Task: estimate the rev-vdW-DF2 result for a sheet of CuAlPBr (space group R3m) (1 layer).
Answer: DOS within ~0.2 eV of EF 0.506 states/eV per atom